Task: estimate the PET-MAD-S 1.6+D3(BJ) (machine-learned potential) result for Ba3Sr3Ta2N6 (Pm) (remark: doubtful: the cell and its end members may not have kept one structure).
Answer: mixing energy relative to Sr3TaN3 and Ba3TaN3 in the Cmcm structure 24.58 meV/atom